Computed values

compound; symmetry; method; remark; result
the Σ13 (510)[001] symmetric tilt grain boundary in diamond-cubic C; -; DFT (r2SCAN); a lower structure may exist; minimum C-C distance 1.48 Å
Nb4C3; Pm-3m; rev-vdW-DF2; has imaginary modes; "minimum C-C distance 3.140 Å; closest C-Nb contact 2.220 Å; minimum Nb-Nb distance 3.140 Å"